With HSE06 hybrid DFT, we obtain for Co replacing Pb in beta-PbO a transition level above valence band (+2/+1) of 0.18 eV, a transition level below conduction band (+2/+1) of 2.77 eV, a transition level above valence band (+1/0) of 1.24 eV and a transition level below conduction band (+1/0) of 1.72 eV.

Calculations on Ni replacing Sn in ordered MgSn₀.₅Si₀.₅P₂ in #82 with r2SCAN with HSE06 band edges yield a transition level above valence band (+2/+1) of 0.06 eV, a transition level below conduction band (+2/+1) of 2.28 eV, a transition level above valence band (+1/0) of 0.45 eV, a transition level below conduction band (+1/0) of 1.89 eV, a transition level above valence band (0/-1) of 0.84 eV and a transition level below conduction band (0/-1) of 1.50 eV.